Simulation summary

[r²SCAN+rVV10] bare Rh(111), surface Rh atom (bonded to H and 9 Rh, and to Si of the adsorbate; 0.1 Å above the adsorbate-free surface's top heavy atom; one of 3 alike) beside the adsorbed product of the step SiH3* → SiH2* + H* (earlier: SiH4 dissociates at its bond to H), coverage 1.01 per nm² (remark: two H had left the Si atom beforehand, which the equation doesn't show; the product may have lower forms): length of the Rh–H bond = 1.80 Å, shortest Rh–Rh bond length = 2.68 Å, longest Rh–Rh bond length = 2.76 Å, Rh–Si(ads) bond length = 2.29 Å